compound  symmetry  system  theory  remark  lowest optical phonon at the zone centre (negative if imaginary) [cm⁻¹]
Mn₂Ag₃Al  P4mm  -  PET-OMat-S (machine-learned potential)  -  64.94
ordered Ga₂S₀.₅Te₂.₅  C2/m  -  MACE-MPA-0 (machine-learned potential)  -  -107.0
Hg₂Cd₄S₃Se₃  P3m1  -  MACE-MPA-0+D3(BJ) (machine-learned potential)  -  15.29
Zr₂GeP₃  P-4m2  -  PET-MAD-S 1.6 (machine-learned potential)  -  92.85
Cs₂MgCoAg₂S₄  C222  -  SevenNet-0+D3(BJ) (machine-learned potential)  -  15.25
Lu3Fe2Co6Ni  R-3m  -  PET-OMat-S (machine-learned potential)  -  64.29
NiCo₂  Fd-3m  -  GGA-PBEsol  -  41.33
ZnAs₂F₁₂  P-1  -  PET-MAD-S 1.6+D3(BJ) (machine-learned potential)  -  70.34
Li₄SiGeS₆  P1  -  PET-OMat-S (machine-learned potential)  -  84.54
HgPbSeTe  R3m  -  PET-OMat-S (machine-learned potential)  -  10.43
uranium diantimonide  Pa-3  -  PET-OMat-S (machine-learned potential)  -  -31.32
MnFe₂Co₃  C2/m  -  GGA-PBEsol  -  165.3
Nb₂Mo₅  C2/m  -  GGA-PBEsol  -  133.5
Sc₃Ti₅C₈  R-3m  -  PET-OMat-S (machine-learned potential)  -  219.2
ReMoPBi3  Cm  -  MACE-MPA-0 (machine-learned potential)  -  57.69
C₃₀H₃₆Br₂N₂O₄  P-1  -  r2SCAN+D3(BJ)  -  29.89
La₂TbAg  I4/mmm  -  MACE-MPA-0 (machine-learned potential)  -  44.40
C6H2F4  P21/c  at 2 GPa  rVV10  -  45.01
MoAu5  Cmmm  -  PET-OMat-S (machine-learned potential)  not the ground state  60.43
SrNiSi2  Cmcm  -  SevenNet-l3i5 (machine-learned potential)  -  41.49
IrSnS₄  P2/m  -  rVV10  -  82.97
IrPd  I4₁/amd  -  GGA-PBEsol  -  140.0
In₂ZrCl₆  P-31m  -  rev-vdW-DF2  -  -29.57
IrRhGa₄  P4/mmm  -  PET-OMAD-S (machine-learned potential)  -  46.72